formula, space group, theory, density of states within about 0.4 eV of the Fermi level [states/eV per atom]
Ba-Ag-Ga compound Ba6Ag5Ga, "C2/m, #12", HSE, 0.686